DFT results

We ran DFT (PBEsol) on C<sub>2</sub>CdMgSc<sub>6</sub> (Fm-3m) and found that its volume is 18.7 Å³ per atom. When La<sub>3</sub>Pb<sub>7</sub> (Cmmm) is calculated with PET-MAD-S 1.6 (machine-learned potential), the formation energy is -0.63 eV per atom. We ran GFN1-xTB (tight binding) on Mo<sub>3</sub>S<sub>3</sub>Se<sub>5</sub>W (P3m1) (under biaxial strain of -1.2% in the (0001) plane) (remark: doubtful: it relaxed to a cell whose proportions differ from the given one's by over 8%) and found that its mean electron effective mass is 1.32 electron masses. When a two-dimensional crystal of AsSbSeTe<sub>2</sub> (same cell size and shape as ScSbSeTe<sub>2</sub>) is calculated with PET-OMat-S (machine-learned potential) (remark: without LO-TO splitting), the highest zone-center phonon frequency is 188 cm⁻¹. We ran LAK on W3MoO12 (P4/mmm) and found that its volume is 13.9 Å³ per atom. We ran r2SCAN meta-GGA on Cr3Si-type AlMo<sub>3</sub> (remark: doubtful: it includes the strain energy of another functional's geometry) and found that its formation energy is -0.25 eV per atom. We ran GFN1-xTB (tight binding) on MoSSe (Cm) (under biaxial strain of +0.5% in the (100) plane) (remark: doubtful: it relaxed to a cell whose proportions differ from the given one's by over 8%) and found that its mean electron effective mass is 0.85 electron masses. We ran HSE06 hybrid DFT on a two-dimensional crystal of B<sub>2</sub>NP (uniaxial Δa/a<sub>0</sub> = +1.6%, with a the shortest lattice vector) and found that its electron affinity is 2.82 eV. When BiNbO<sub>6</sub>Rb<sub>2</sub> (Fm-3m) is calculated with HSE06 hybrid DFT, the calculated band gap is 1.44 eV. When N<sub>8</sub>Si<sub>3</sub>Zr<sub>3</sub> (R3) (ε_[0001] = +1.6%, uniaxial) is calculated with DFT (PBE), the mean transverse strain is -0.467 %. When Fe3Co2Pt7 (P-4m2) is calculated with DFT (PBEsol), the volume is 13.6 Å³ per atom. When ordered W<sub>0.75</sub>Mo<sub>0.25</sub>S<sub>2</sub> (P-6m2) (+2.4% biaxial strain in (0001), no Poisson relaxation) is calculated with PBE+D3(BJ), the mean electron effective mass is 0.62 electron masses. We ran DFT (PBEsol) on Pb<sub>6</sub>SeTe<sub>5</sub> (C2/m) (remark: doubtful: it includes the strain energy of another functional's geometry) and found that its formation energy is -0.38 eV per atom. When HfPtSe<sub>8</sub>Sn<sub>2</sub> (C2/m) is calculated with MACE-MPA-0 (machine-learned potential), the volume is 26.9 Å³ per atom. When ordered NiCl<sub>1.5</sub>Br<sub>0.5</sub> (C2/m) (under biaxial strain of +3% in the (001) plane) is calculated with DFT-LDA, the hole mass (harmonic mean over directions) is 1.136 m_e and the largest spin moment on one atom is 1.406 μB. When CCrMo<sub>3</sub>N<sub>3</sub> (Pm) is calculated with SCAN, the volume is 9.6 Å³ per atom.